NbAgO₃ in R3̄ / DFT (r2SCAN) / electron mass (in the ab plane) 4.4 m_e / electron mass (along c) 0.96 m_e
UPb₂Tl₃S₆ in C2/m / r²SCAN+rVV10 / electron mass (along a) 3.3 m_e / electron mass (along b) 6.6 m_e
PdMg₂F₈ in C2/m / DFT (r2SCAN) / electron mass (at 5° from a) 3.5 m_e / electron mass (along b) 6.2 m_e / electron mass (at 5° from the normal to the ab plane) 17 m_e
LiIrF6 in R-3 / DFT (r2SCAN) / electron mass (in the ab plane) 38 m_e / electron mass (along c) 27 m_e
Tl₂SrPo₂ in R3̄m / r²SCAN+rVV10 / electron mass (in the ab plane) 0.27 m_e / electron mass (along c) 0.48 m_e
Rb₃CoNO₃Cl₄ in Pnma / r²SCAN+U / electron mass (along b) 39 m_e
C₄H₆Cl₂N₂OV in P1̄ / r²SCAN+rVV10 / electron mass (along a) 8.1 m_e
TiZrPb₂O₆ in Pm / DFT (r2SCAN) / electron mass (along c) 0.75 m_e / electron mass (along b) 0.76 m_e
C₈H₉F₈N₄NiP in C2/c / r²SCAN+rVV10 / electron mass (along b) 4.0 m_e / electron mass (at 6° from [101]) 26 m_e
InBa₂Se₄ in P1̄ / r²SCAN+rVV10 / electron mass (along a) 0.27 m_e / electron mass (at 17° from c) 5.5 m_e / electron mass (at 17° from the normal to the ac plane) 7.5 m_e
C₃H₇N₂NaO₅ in P2₁2₁2₁ / r²SCAN+rVV10 / electron mass (along b) 3.8 m_e / electron mass (along a) 4.0 m_e
MgGeAs2 in I-42d / DFT (r2SCAN) / electron mass (in the ab plane) 0.13 m_e / electron mass (along c) 0.11 m_e